rev-vdW-DF2 gives the reaction CH3F* → CH3* + F* on Si/Ti-terminated Ti5Si3(0001) (remark: the program warned about an electronic state) a dTS(C-F), breaking bond of 1.69 Å, an absolute value of the transition-state imaginary frequency, frozen slab of 719 cm^-1, a net QTAIM charge on the adsorbate in the transition state of -0.28 e and a zero-point energy correction to the forward activation energy of -0.09 eV.